DFT results

[r2SCAN] amorphous Al2O3 film with Mo(110) top and bottom electrodes and 6.2 × 10¹⁴ cm⁻² of extra oxygen, Mo atom (bonded to 1 Si at 2.50 Å and 12 Mo at 2.68 to 3.14 Å; bonded to the added Si; 2.3 Å into the electrode from the electrode's outer plane) at Si on Mo's site (0.3 Å into the electrode from the electrode's outer plane) in a stack (remark: one small model of the interface; the stack has a lower, rebuilt form): Bader charge of Mo (ground state) = 0.01 e
[r²SCAN on r²SCAN+rVV10 geometries] O-covered Mo(110) (0.50 ML, threefold sites, 2×1), surface Mo atom (bonded to O and 10 Mo, and to O of the adsorbate; 1.1 Å below the adsorbate-free surface's top heavy atom; one of 2 alike) beside intact adsorbed Si(OEt)4, coverage 0.89 per nm² (remark: at best metastable, as a reacted form is lower): Bader charge of Mo (ground state) = 0.47 e, Bader charge of Mo (with the core hole, counting its charge) = 0.04 e
[r²SCAN on r²SCAN+rVV10 geometries] Si(111) surface with each topmost Si atom capped by one OH, Mo atom (in Cl2MoO2; bonded to 2 O and 2 Cl, and to 2 O of the surface) of reacted MoO2Cl2 (split into Cl2MoO (on O) and O (on Si)), coverage 0.87 per nm² (remark: an idealized termination; other products may be lower): Bader charge of Mo (ground state) = 2.02 e
[r²SCAN on r²SCAN+rVV10 geometries] bare rutile SnO2(110), Mo atom (in F5Mo; bonded to 5 F, and to O of the surface) of reacted MoF6 (split into F5Mo (on O and Sn) and F (on Sn)), coverage 0.78 per nm² (remark: other products may be lower; less sure, as electrons probably drifted into a level that the hole pulls down): Bader charge of Mo (with the core hole, counting its charge) = 2.74 e, adsorbate's gain of Bader electrons with the core hole (which overstates the charge transfer) = 0.87
[r²SCAN on r²SCAN+rVV10 geometries] fluorinated anatase TiO2(101), with 5.2 terminal F and 5.2 bridging F per nm², Mo atom (in Cl2MoO2; bonded to 2 O and 2 Cl, and to 2 F of the surface) of reacted MoO2Cl2 (turned into Cl2FMoO2 (with F from the slab, on F and Ti)), coverage 0.86 per nm² (remark: other products may be lower; less sure, as electrons probably drifted into a level that the hole pulls down): Bader charge of Mo (with the core hole, counting its charge) = 2.32 e, adsorbate's gain of Bader electrons with the core hole (which overstates the charge transfer) = 0.39
[r²SCAN on r²SCAN+rVV10 geometries] fluorinated wurtzite ZnO(10-10), with 11.9 F per nm², Mo atom (bonded to 6 F, and to O of the surface) of intact adsorbed MoF6, coverage 0.75 per nm² (remark: the surface is metastable, as it has a lower form; partly dissociated, with a bond stretched by over 18%; at best metastable, as a reacted form is lower; a bond of the surface opens): Bader charge of Mo (ground state) = 3.00 e
[r2SCAN] Al1 Rh1 (space group Pm-3m, cubic), molybdenum-on-aluminum substitution: Bader charge of Mo = 0.70 e, magnetic moment of Mo = 1.49 μB, relaxation volume = 6.0 Å³, shortest Mo-Rh distance = 2.63 Å, shortest Mo-Al distance = 2.96 Å
[r2SCAN] TiSi (space group Pnma), Mo migration by the interstitial mechanism, axes b < c < a: Bader charge of Mo (in the lowest state) = -0.39 e, magnetic moment of Mo (in the lowest state) = 0 μB, relaxation volume (in the lowest state) = 25.5 Å³, shortest Mo-Si distance (in the lowest state) = 2.35 Å, shortest Mo-Ti distance (in the lowest state) = 2.49 Å